Rh(hfac)* + O* to Rh* + CF3C(O)2CHC(CF3)O* on rhodium(100), hfac: hexafluoroacetylacetonate / optB88-vdW//rev-vdW-DF2 (remark: the same calculation in rev-vdW-DF2 missed its lab check; a bond is so stretched that an adsorbate may be little more than its pieces; the saddle is only one stage's, and another may be higher; the barrier may be too low, as DFT didn't follow the whole path; the barrier may be far too high, as the path may not begin at the reactant's lowest pose; DFT didn't follow the whole path) / ETS − EIS, with the reactants adsorbed separately as the initial state 1.43 eV
the reaction RuOF4* + H* → RuOF3* + HF* on Ru(0001) precovered with 11.8 H per nm², 1.02 nm² cell / rev-vdW-DF2 (remark: this method missed its lab check on clean surfaces' barriers; the barrier may be too low, as DFT didn't follow the whole path; DFT didn't follow the whole path) / ETS − EIS, with the reactants adsorbed separately as the initial state 0.89 eV
Ni(tmeda)Cl2* + Al(CH3)3* -> Ni(tmeda)Cl* + Al(CH3)3Cl* on the Al-terminated (10-11) surface of Ni2Al3, tmeda: tetramethylethylenediamine / optB88-vdW//rev-vdW-DF2 (remark: the same calculation in rev-vdW-DF2 missed its lab check; only an estimate, as no saddle converged) / ETS − EIS, with the reactants adsorbed separately as the initial state 0.81 eV
H transfer from adsorbed N2H4 to adsorbed acac, giving Hacac* + NH2NH*, on Ir(100), Hacac: acetylacetone (enol), acac: acetylacetonate / optB88-vdW//rev-vdW-DF2 (remark: the same calculation in rev-vdW-DF2 missed its lab check; the barrier may be too low, as DFT didn't follow the whole path) / ETS − EIS, with the reactants adsorbed separately as the initial state 0.74 eV